DFT results

formula  symmetry  functional  lowest optical phonon at the zone centre (negative if imaginary) [cm⁻¹]
CsMgBiBr6  P312  r²SCAN  27.51